{"compound": "Pd3Au", "space_group": "I4/mmm", "method": "r²SCAN+SOC", "magnetocrystalline anisotropy constant [MJ/m³]": -0.014, "E_MCA [meV per magnetic atom]": -0.0019}
{"compound": "Ba2LaFe3O8", "space_group": "P4/mmm", "method": "r²SCAN+SOC", "magnetocrystalline anisotropy constant [MJ/m³]": -0.63, "E_MCA [meV per magnetic atom]": -0.25}
{"compound": "Mg2Co5CuB2", "space_group": "Pbam", "method": "r²SCAN+SOC", "magnetocrystalline anisotropy constant [MJ/m³]": 0.061, "E_MCA [meV per magnetic atom]": 0.0082}
{"compound": "Zr2CrFe3", "space_group": "P63/mmc", "method": "r²SCAN+SOC", "magnetocrystalline anisotropy constant [MJ/m³]": 1.09, "E_MCA [meV per magnetic atom]": 0.15}